Computed values

r2SCAN+rVV10 gives P21/c Ba3As14(010) on Pbam Bi2Al4O9(100) a work of separation of 0.256 J m⁻², a shortest interfacial contact distance of 1.89 angstrom and a dipole-induced potential shift at the interface of 0.802 eV.